DFT results

When C2NH8Br (P21/m) is calculated with DD-RSH-CAM, the calculated widest DOS gap near the Fermi level E<sub>F</sub> is 8.264 eV and the calculated occupied-unoccupied gap is 8.264 eV. When the (100) surface of tetragonal AuWTa (#129) (8.2 Å thick layer) is calculated with HSE06, the work function is 4.2 eV. When orthorhombic SnHfS<sub>4</sub> (#74) is calculated with optB88-vdW (remark: doubtful: the gap is so narrow that the bands may be inverted), the harmonic average of the effective mass of holes over crystal directions is 0.696 m₀. We ran SCAN on tetragonal Al<sub>2</sub>Ga<sub>3</sub>Sc<sub>3</sub>N<sub>8</sub> (#81) and found that its calculated widest DOS gap near the Fermi level E<sub>F</sub> is 3.279 eV and its calculated occupied-unoccupied gap is 3.279 eV.